Calculated properties

r2SCAN+rVV10 predicts that Br2 O1 Po1 (P2₁/m) has a net magnetic moment μ of 0.00 Bohr magnetons per atom. r2SCAN predicts that B2 Ba1 Hf1 O6 (R3̄c) has a net magnetic moment μ of 0.00 Bohr magnetons per atom. r2SCAN+rVV10 gives Ba1 Cd1 Pt1 (P4/nmm) a net magnetic moment μ of 0.00 Bohr magnetons per atom. r2SCAN predicts that HT-TiPtGe has a net magnetic moment μ of 0.00 Bohr magnetons per atom.